DFT results

## enargite-type copper thiophosphate, -1% (010) biaxial strain
r2SCAN results
d_max from S to its first coordination shell: 2.306 Å
relative change in the (010) interplanar spacing: 0.890 %

## KSbS₂ (C2/c, no. 15), +1.5% uniaxial deformation along [010]
r2SCAN results
d_max from S to its first coordination shell: 2.773 Å
strain averaged over the two transverse directions: -0.346 %

## Ga₂SSe₂ (Imm2, no. 44), -1% (001) biaxial strain
r2SCAN results
d_max from S to its first coordination shell: 2.211 Å
relative change in the (001) interplanar spacing: 0.878 %

## silicon disulfide (Pna2₁, no. 33)
HSE06 results
d_max from S to its first coordination shell: 2.147 Å

## TlHfS₂Cl (P2₁/m, no. 11), +1.5% uniaxial deformation along [010]
r2SCAN results
d_max from S to its first coordination shell: 2.613 Å
strain averaged over the two transverse directions: -0.394 %

## anhydrite (calcium sulfate), +0.8% uniaxial deformation along [100]
r2SCAN results
d_max from S to its first coordination shell: 1.480 Å
strain averaged over the two transverse directions: -0.103 %

## W₂SnS₃Se₃ (Cm, no. 8), -1.6% (001) biaxial strain
r2SCAN+D3(BJ) results
d_max from S to its first coordination shell: 2.618 Å
relative change in the (001) interplanar spacing: 0.996 %

## Ba₂Cu₃S₅ (Cmmm, no. 65), +2% (001) biaxial strain
PBEsol results
d_max from S to its first coordination shell: 2.457 Å
relative change in the (001) interplanar spacing: -1.246 %

## MgZnSeS (P1, no. 1)
r2SCAN results
d_max from S to its first coordination shell: 2.492 Å

## Cu₄Zr₂Se₃S₃ (Cm, no. 8), -1.5% (001) biaxial strain
r2SCAN results
d_max from S to its first coordination shell: 2.805 Å
relative change in the (001) interplanar spacing: 1.356 %

## Cd₂Zn₃S₃Se₂ (Imm2, no. 44), +2% (010) biaxial strain
r2SCAN results
d_max from S to its first coordination shell: 2.557 Å
relative change in the (010) interplanar spacing: -1.589 %

## monoclinic Cu₂SiS₃, +2.4% uniaxial deformation along [001]
r2SCAN results
d_max from S to its first coordination shell: 2.327 Å
strain averaged over the two transverse directions: -0.694 %

## CuAg₂C₃N₃S₃ (Cm, no. 8), +2.4% (001) biaxial strain
r2SCAN results
d_max from S to its first coordination shell: 1.660 Å
relative change in the (001) interplanar spacing: -1.053 %

## alpha-SnS (Pnma), -2% uniaxial strain along [001]
r2SCAN results
d_max from S to its first coordination shell: 2.651 Å
strain averaged over the two transverse directions: 0.606 %

## Cu₂Te₂S (C2/m, no. 12), -1.5% (001) biaxial strain
r2SCAN results
d_max from S to its first coordination shell: 2.538 Å
relative change in the (001) interplanar spacing: 2.088 %

## Sr2HfS4 (Pbam), +0.5% uniaxial strain along [010]
r2SCAN results
d_max from S to its first coordination shell: 2.635 Å
strain averaged over the two transverse directions: -0.156 %

## Y₆C₃Se₂S (C2/m, no. 12), under 4.5 GPa pressure
r2SCAN results
d_max from S to its first coordination shell: 2.831 Å
volumetric change: -3.876 %

## SiSSe (C2/m, no. 12), -1.5% (001) biaxial strain
HSE06+D3 results
d_max from S to its first coordination shell: 2.125 Å
relative change in the (001) interplanar spacing: 0.310 %

## Cd2Zn4SeS5 (P1)
r2SCAN results
d_max from S to its first coordination shell: 2.547 Å

## Cd₃HgSTe₃ (Pm, no. 6), under 1.5 GPa pressure
HSE06 results
d_max from S to its first coordination shell: 2.604 Å
volumetric change: -3.193 %

## Bi₂S₂Te (C2/m, no. 12), -1.5% uniaxial deformation along [100]
r2SCAN+D3(BJ) results
d_max from S to its first coordination shell: 2.751 Å
strain averaged over the two transverse directions: 0.533 %

## S (Cmcm), at 2 GPa
HSE06+D3 results
d_max from S to its first coordination shell: 1.858 Å
volumetric change: -14.37 %

## Mg₄STe₃ (Cm, no. 8), +2% (001) biaxial strain
r2SCAN results
d_max from S to its first coordination shell: 2.581 Å
relative change in the (001) interplanar spacing: -2.381 %

## ZnGa₂STe₂Se (P1, no. 1), -0.8% (100) biaxial strain
r2SCAN results
d_max from S to its first coordination shell: 2.378 Å
relative change in the (100) interplanar spacing: 0.609 %